First-principles data

Formula; Space group; Case; Theory; Remark; Result
Sr2ZnSbP; P21/m, No. 11; O substitutional on P; r²SCAN+rVV10 with HSE06 band edges; -; "(+/0) defect level above the top of the valence band 0.62 eV; (+/0) defect level below the bottom of the conduction band 0.38 eV; (0/-) defect level above the top of the valence band 0.84 eV; (0/-) defect level below the bottom of the conduction band 0.16 eV"
21R-carborundum; R3m, No. 160; native Si interstitial; HSE06 hybrid DFT; further charges may be stable; "(4+/2+) defect level above the top of the valence band 1.20 eV; (4+/2+) defect level below the bottom of the conduction band 1.54 eV"